compound & case & theory & remark & result \\
\hline
gas-phase reaction AlMe2(OiPr) + HF → AlMeF(OiPr) + CH4 & - & transition-state theory on r2SCAN-D4//PBE0-D3(BJ) & not checked against measurements; the reactants first form a complex; the barrier from the reactants' complex may be much higher & log10 k_eff (s⁻¹) per molecule at 100 Pa co-reactant pressure and 200 °C 6.0; log10 k_eff (s⁻¹) per molecule at 100 Pa co-reactant pressure and 300 °C 5.4; log10 k_eff (s⁻¹) per molecule at 100 Pa co-reactant pressure and 400 °C 5.0 \\
gas-phase reaction Te(tBu)2 + HF → Te(tBu)F + isobutane & - & transition-state theory on CCSD(T)//PBE0-D3(BJ) & not checked against measurements; the barrier from the reactants' complex may be much higher & log10 k_eff (s⁻¹) per molecule at 100 Pa co-reactant pressure and 200 °C -20.4; log10 k_eff (s⁻¹) per molecule at 100 Pa co-reactant pressure and 300 °C -16.3; log10 k_eff (s⁻¹) per molecule at 100 Pa co-reactant pressure and 400 °C -13.4 \\
gas-phase reaction SiH2I2 + H2O → SiH2I(OH) + HI & - & transition-state theory on CCSD(T)//PBE0-D3(BJ) & not checked against measurements; the barrier from the reactants' complex may be much higher & log10 k_eff (s⁻¹) per molecule at 100 Pa co-reactant pressure and 200 °C -3.3; log10 k_eff (s⁻¹) per molecule at 100 Pa co-reactant pressure and 300 °C -2.3; log10 k_eff (s⁻¹) per molecule at 100 Pa co-reactant pressure and 400 °C -1.6 \\
gas-phase reaction InH3 + H2O → InH2(OH) + H2 & - & transition-state theory on ωB97M(2)//PBE0-D3(BJ) & not checked against measurements; the barrier from the reactants' complex may be much higher & log10 k_eff (s⁻¹) per molecule at 100 Pa co-reactant pressure and 200 °C -2.0; log10 k_eff (s⁻¹) per molecule at 100 Pa co-reactant pressure and 300 °C -1.0; log10 k_eff (s⁻¹) per molecule at 100 Pa co-reactant pressure and 400 °C -0.3 \\
gas-phase reaction Si(OiPr)4 + H2S → Si(OiPr)3(SH) + iPrOH & - & transition-state theory on ωB97M-V//PBE0-D3(BJ) & not checked against measurements; the barrier from the reactants' complex may be much higher & log10 k_eff (s⁻¹) per molecule at 100 Pa co-reactant pressure and 200 °C -12.2; log10 k_eff (s⁻¹) per molecule at 100 Pa co-reactant pressure and 300 °C -9.8; log10 k_eff (s⁻¹) per molecule at 100 Pa co-reactant pressure and 400 °C -8.0 \\
gas-phase reaction CrO2Cl2 + NH3 → CrO2Cl(NH2) + HCl & - & transition-state theory on PBE0-D3(BJ) & not checked against measurements; the barrier from the reactants' complex may be much higher & log10 k_eff (s⁻¹) per molecule at 100 Pa co-reactant pressure and 200 °C -4.7; log10 k_eff (s⁻¹) per molecule at 100 Pa co-reactant pressure and 300 °C -3.3; log10 k_eff (s⁻¹) per molecule at 100 Pa co-reactant pressure and 400 °C -2.4 \\
gas-phase reaction SiMe(NMe2)3 + H2O → SiMe(NMe2)2(OH) + HNMe2 & - & transition-state theory on ωB97M-V//PBE0-D3(BJ) & not checked against measurements; the barrier from the reactants' complex may be much higher & log10 k_eff (s⁻¹) per molecule at 100 Pa co-reactant pressure and 200 °C -8.7; log10 k_eff (s⁻¹) per molecule at 100 Pa co-reactant pressure and 300 °C -6.9; log10 k_eff (s⁻¹) per molecule at 100 Pa co-reactant pressure and 400 °C -5.5 \\
gas-phase reaction TaEt5 + HF → TaEt4F + C2H6 & - & transition-state theory on CCSD(T)//PBE0-D3(BJ) & not checked against measurements; the reactants first form a complex; the barrier from the reactants' complex may be much higher & log10 k_eff (s⁻¹) per molecule at 100 Pa co-reactant pressure and 200 °C 2.2; log10 k_eff (s⁻¹) per molecule at 100 Pa co-reactant pressure and 300 °C 2.2; log10 k_eff (s⁻¹) per molecule at 100 Pa co-reactant pressure and 400 °C 2.2 \\
gas-phase reaction Al(OiPr)3 + H2S → Al(OiPr)2(SH) + iPrOH & - & transition-state theory on ωB97M-V//PBE0-D3(BJ) & not checked against measurements; the saddle lies below the separated products; the reactants first form a complex; the barrier from the reactants' complex may be much higher & log10 k_eff (s⁻¹) per molecule at 100 Pa co-reactant pressure and 200 °C 4.3; log10 k_eff (s⁻¹) per molecule at 100 Pa co-reactant pressure and 300 °C 3.9; log10 k_eff (s⁻¹) per molecule at 100 Pa co-reactant pressure and 400 °C 3.7 \\
gas-phase reaction Pt(MeCp)Me3 + H2 → PtHMe3 + MeCpH & - & transition-state theory on CCSD(T)//PBE0-D3(BJ) & not checked against measurements; the saddle lies below the separated products; a species has a lower, rearranged form; oxidative addition wasn't searched & log10 k_eff (s⁻¹) per molecule at 100 Pa co-reactant pressure and 200 °C -15.0; log10 k_eff (s⁻¹) per molecule at 100 Pa co-reactant pressure and 300 °C -11.7; log10 k_eff (s⁻¹) per molecule at 100 Pa co-reactant pressure and 400 °C -9.4 \\
gas-phase reaction TiCl4 + H2S → TiCl3(SH) + HCl & - & transition-state theory on r2SCAN-D4//PBE0-D3(BJ) & not checked against measurements; the barrier from the reactants' complex may be much higher & log10 k_eff (s⁻¹) per molecule at 100 Pa co-reactant pressure and 200 °C -4.9; log10 k_eff (s⁻¹) per molecule at 100 Pa co-reactant pressure and 300 °C -3.4; log10 k_eff (s⁻¹) per molecule at 100 Pa co-reactant pressure and 400 °C -2.4 \\
the gas-phase reaction Hf(OtBu)4 + HF → HfF(OtBu)3 + tBuOH & - & transition-state theory on ωB97M-V//PBE0-D3(BJ) & not checked against measurements; the saddle lies below the separated products; the reactants first form a complex; the barrier from the reactants' complex may be much higher & log10 k_eff (s⁻¹) per molecule at 100 Pa co-reactant pressure and 200 °C 5.9; log10 k_eff (s⁻¹) per molecule at 100 Pa co-reactant pressure and 300 °C 5.0; log10 k_eff (s⁻¹) per molecule at 100 Pa co-reactant pressure and 400 °C 4.4 \\
gas-phase reaction Si(OiPr)4 + H2O → Si(OH)(OiPr)3 + iPrOH & - & transition-state theory on r2SCAN-D4//PBE0-D3(BJ) & not checked against measurements; the barrier from the reactants' complex may be much higher & log10 k_eff (s⁻¹) per molecule at 100 Pa co-reactant pressure and 200 °C -7.7; log10 k_eff (s⁻¹) per molecule at 100 Pa co-reactant pressure and 300 °C -6.1; log10 k_eff (s⁻¹) per molecule at 100 Pa co-reactant pressure and 400 °C -4.9 \\
the gas-phase reaction NiBr2 + SiH4 → NiHBr + SiH3Br & - & transition-state theory on CCSD(T)//PBE0-D3(BJ) & not checked against measurements; the saddle lies below the separated products; the program warned about an electronic state; a large T1 diagnostic; oxidative addition wasn't searched & log10 k_eff (s⁻¹) per molecule at 100 Pa co-reactant pressure and 200 °C -2.2; log10 k_eff (s⁻¹) per molecule at 100 Pa co-reactant pressure and 300 °C -1.0; log10 k_eff (s⁻¹) per molecule at 100 Pa co-reactant pressure and 400 °C -0.2 \\
the gas-phase reaction TiI4 + NH3 → TiI3(NH2) + HI & - & transition-state theory on CCSD(T)//PBE0-D3(BJ) & not checked against measurements; the barrier from the reactants' complex may be much higher & log10 k_eff (s⁻¹) per molecule at 100 Pa co-reactant pressure and 200 °C -4.0; log10 k_eff (s⁻¹) per molecule at 100 Pa co-reactant pressure and 300 °C -2.7; log10 k_eff (s⁻¹) per molecule at 100 Pa co-reactant pressure and 400 °C -1.7 \\
gas-phase reaction WOCl4 + H2O → WOCl3(OH) + HCl & - & transition-state theory on r2SCAN-D4//PBE0-D3(BJ) & not checked against measurements; the barrier from the reactants' complex may be much higher & log10 k_eff (s⁻¹) per molecule at 100 Pa co-reactant pressure and 200 °C 1.6; log10 k_eff (s⁻¹) per molecule at 100 Pa co-reactant pressure and 300 °C 1.8; log10 k_eff (s⁻¹) per molecule at 100 Pa co-reactant pressure and 400 °C 2.0 \\
the gas-phase reaction SbEt3 + HF → SbEt2F + C2H6 & - & transition-state theory on CCSD(T)//PBE0-D3(BJ) & not checked against measurements; the barrier from the reactants' complex may be much higher & log10 k_eff (s⁻¹) per molecule at 100 Pa co-reactant pressure and 200 °C -12.8; log10 k_eff (s⁻¹) per molecule at 100 Pa co-reactant pressure and 300 °C -10.1; log10 k_eff (s⁻¹) per molecule at 100 Pa co-reactant pressure and 400 °C -8.1 \\
gas-phase reaction Mo(NEtMe)6 + H2O → Mo(NEtMe)5(OH) + HNEtMe & - & transition-state theory on PBE0-D3(BJ) & not checked against measurements; the barrier from the reactants' complex may be much higher & log10 k_eff (s⁻¹) per molecule at 100 Pa co-reactant pressure and 200 °C -20.8; log10 k_eff (s⁻¹) per molecule at 100 Pa co-reactant pressure and 300 °C -17.0; log10 k_eff (s⁻¹) per molecule at 100 Pa co-reactant pressure and 400 °C -14.3 \\
gas-phase reaction Pd(dmap)2 + H2O → Pd(OH)(dmap) + Hdmap & dmap: 1-dimethylamino-2-propoxo & transition-state theory on PBE0-D3(BJ) & not checked against measurements; the saddle lies below the separated products; the barrier from the reactants' complex may be much higher & log10 k_eff (s⁻¹) per molecule at 100 Pa co-reactant pressure and 200 °C -7.7; log10 k_eff (s⁻¹) per molecule at 100 Pa co-reactant pressure and 300 °C -4.6; log10 k_eff (s⁻¹) per molecule at 100 Pa co-reactant pressure and 400 °C -2.3 \\
gas-phase reaction RhCl(PF3)2 + H2 → RhH(PF3)2 + HCl & - & transition-state theory on r2SCAN-D4//ωB97M-V & not checked against measurements; the saddle lies below the separated products; oxidative addition wasn't searched & log10 k_eff (s⁻¹) per molecule at 100 Pa co-reactant pressure and 200 °C -3.0; log10 k_eff (s⁻¹) per molecule at 100 Pa co-reactant pressure and 300 °C -1.0; log10 k_eff (s⁻¹) per molecule at 100 Pa co-reactant pressure and 400 °C 0.3 \\
gas-phase reaction CoI2 + SiH4 → CoHI + SiH3I & - & transition-state theory on ωB97M-V//PBE0-D3(BJ) & not checked against measurements; the saddle lies below the separated products; spin-orbit coupling is treated only roughly; oxidative addition wasn't searched & log10 k_eff (s⁻¹) per molecule at 100 Pa co-reactant pressure and 200 °C -5.2; log10 k_eff (s⁻¹) per molecule at 100 Pa co-reactant pressure and 300 °C -3.5; log10 k_eff (s⁻¹) per molecule at 100 Pa co-reactant pressure and 400 °C -2.4 \\
the gas-phase reaction TaI5 + HF → TaFI4 + HI & - & transition-state theory on PBE0-D3(BJ) & not checked against measurements; the barrier from the reactants' complex may be much higher & log10 k_eff (s⁻¹) per molecule at 100 Pa co-reactant pressure and 200 °C 1.9; log10 k_eff (s⁻¹) per molecule at 100 Pa co-reactant pressure and 300 °C 2.1; log10 k_eff (s⁻¹) per molecule at 100 Pa co-reactant pressure and 400 °C 2.2 \\
gas-phase reaction ZrCp(NMe2)3 + HF → ZrCpF(NMe2)2 + HNMe2 & - & transition-state theory on PBE0-D3(BJ) & not checked against measurements; the reactants first form a complex; the barrier from the reactants' complex may be much higher & log10 k_eff (s⁻¹) per molecule at 100 Pa co-reactant pressure and 300 °C 6.7; log10 k_eff (s⁻¹) per molecule at 100 Pa co-reactant pressure and 400 °C 6.0 \\
gas-phase reaction Ti(NMe2)4 + H2O → Ti(NMe2)3(OH) + HNMe2 & - & transition-state theory on CCSD(T)//PBE0-D3(BJ) & not checked against measurements; the barrier from the reactants' complex may be much higher & log10 k_eff (s⁻¹) per molecule at 100 Pa co-reactant pressure and 200 °C 1.4; log10 k_eff (s⁻¹) per molecule at 100 Pa co-reactant pressure and 300 °C 1.6; log10 k_eff (s⁻¹) per molecule at 100 Pa co-reactant pressure and 400 °C 1.7 \\
gas-phase reaction TiF4 + H2S → TiF3(SH) + HF & - & transition-state theory on r2SCAN-D4//PBE0-D3(BJ) & not checked against measurements; the saddle lies below the separated products; the barrier from the reactants' complex may be much higher & log10 k_eff (s⁻¹) per molecule at 100 Pa co-reactant pressure and 200 °C -4.1; log10 k_eff (s⁻¹) per molecule at 100 Pa co-reactant pressure and 300 °C -2.8; log10 k_eff (s⁻¹) per molecule at 100 Pa co-reactant pressure and 400 °C -1.9 \\
the gas-phase reaction Ru(iPr-amd)3 + H2O → Ru(OH)(iPr-amd)2 + HiPr-amd & iPr-amd: N,N'-diisopropylacetamidinato & transition-state theory on ωB97M(2)//PBE0-D3(BJ) & not checked against measurements; the saddle lies below the separated products; the barrier from the reactants' complex may be much higher & log10 k_eff (s⁻¹) per molecule at 100 Pa co-reactant pressure and 200 °C -6.1; log10 k_eff (s⁻¹) per molecule at 100 Pa co-reactant pressure and 300 °C -4.7; log10 k_eff (s⁻¹) per molecule at 100 Pa co-reactant pressure and 400 °C -3.7 \\
gas-phase reaction Mo(OEt)6 + H2O → Mo(OH)(OEt)5 + EtOH & - & transition-state theory on r2SCAN-D4//PBE0-D3(BJ) & not checked against measurements; the barrier from the reactants' complex may be much higher & log10 k_eff (s⁻¹) per molecule at 100 Pa co-reactant pressure and 200 °C -4.5; log10 k_eff (s⁻¹) per molecule at 100 Pa co-reactant pressure and 300 °C -3.4; log10 k_eff (s⁻¹) per molecule at 100 Pa co-reactant pressure and 400 °C -2.7 \\
gas-phase reaction Ga(Me-amd)3 + H2O → Ga(OH)(Me-amd)2 + HMe-amd & Me-amd: N,N'-dimethylacetamidinato & transition-state theory on PBE0-D3(BJ) & not checked against measurements; the saddle lies below the separated products; the reactants first form a complex; the barrier from the reactants' complex may be much higher & log10 k_eff (s⁻¹) per molecule at 100 Pa co-reactant pressure and 200 °C 5.6; log10 k_eff (s⁻¹) per molecule at 100 Pa co-reactant pressure and 300 °C 4.7; log10 k_eff (s⁻¹) per molecule at 100 Pa co-reactant pressure and 400 °C 4.0 \\
gas-phase reaction ZrCp2Me2 + NH3 → ZrCpMe2(NH2) + CpH & - & transition-state theory on CCSD(T)//PBE0-D3(BJ) & not checked against measurements; the barrier from the reactants' complex may be much higher & log10 k_eff (s⁻¹) per molecule at 100 Pa co-reactant pressure and 200 °C -14.9; log10 k_eff (s⁻¹) per molecule at 100 Pa co-reactant pressure and 300 °C -11.8; log10 k_eff (s⁻¹) per molecule at 100 Pa co-reactant pressure and 400 °C -9.6 \\
gas-phase reaction Si(OMe)4 + H2O → Si(OH)(OMe)3 + MeOH & - & transition-state theory on ωB97M-V//PBE0-D3(BJ) & not checked against measurements; the barrier from the reactants' complex may be much higher & log10 k_eff (s⁻¹) per molecule at 100 Pa co-reactant pressure and 200 °C -8.3; log10 k_eff (s⁻¹) per molecule at 100 Pa co-reactant pressure and 300 °C -6.5; log10 k_eff (s⁻¹) per molecule at 100 Pa co-reactant pressure and 400 °C -5.1 \\
gas-phase reaction SiMe(NMe2)3 + H2O → Si(NMe2)3(OH) + CH4 & - & transition-state theory on r2SCAN-D4//PBE0-D3(BJ) & not checked against measurements; the barrier from the reactants' complex may be much higher & log10 k_eff (s⁻¹) per molecule at 100 Pa co-reactant pressure and 200 °C -18.9; log10 k_eff (s⁻¹) per molecule at 100 Pa co-reactant pressure and 300 °C -15.3; log10 k_eff (s⁻¹) per molecule at 100 Pa co-reactant pressure and 400 °C -12.8 \\
the gas-phase reaction GaBr3 + NH3 → GaBr2(NH2) + HBr & - & transition-state theory on ωB97M-V & not checked against measurements; the saddle lies below the separated products; the barrier from the reactants' complex may be much higher & log10 k_eff (s⁻¹) per molecule at 100 Pa co-reactant pressure and 200 °C -2.9; log10 k_eff (s⁻¹) per molecule at 100 Pa co-reactant pressure and 300 °C -1.9; log10 k_eff (s⁻¹) per molecule at 100 Pa co-reactant pressure and 400 °C -1.2 \\